Simulation summary

Task: estimate the r2SCAN+rVV10 result for a surface W atom (bonded to 10 W, and to O of the adsorbate; level with the adsorbate-free surface's top heavy atom; one of 4 alike) beside reacted H2O2 (split into 2 × OH (on W)) on bare W(110) slab (at a coverage of 0.88/nm²) (remark: other products may be lower).
Answer: shortest W–W bond 2.64 Å, largest bond length d(W–W) 3.17 Å and surface–adsorbate W–O bond length 2.12 Å